Calculated properties

compound	space group	case	theory	remark	result
OsAl	Pm3̄m, cubic	-	PBEsol on rescaled r2SCAN geometries	not checked against measurements	bulk ballistic conductance per area at 300 K (along [011]) 1.37 ×10¹⁵ S/m²
amorphous SiO₂/amorphous InGaZnO₄ heterostructure	-	O atom (bonded to 1 Si at 1.63 Å and 2 In at 2.19 to 2.44 Å; 3.4 Å from the defect's centre; 1.8 Å into the amorphous InGaZnO4 from the interface) at an O vacancy with added N (charge -1; 1.3 Å into the amorphous InGaZnO4 from the interface) in a stack	PBEsol ΔSCF on HSE06 geometries	atoms' shifts narrowly missed their lab check; one small model of the interface	core-level O 1s binding-energy shift (relative to the mean line inside the amorphous InGaZnO4 without the defect) -0.73 eV; initial-state part of the O 1s shift (relative to the mean line inside the amorphous InGaZnO4 without the defect) -1.20 eV; final-state (screening) part of the O 1s shift (relative to the mean line inside the amorphous InGaZnO4 without the defect) 0.47 eV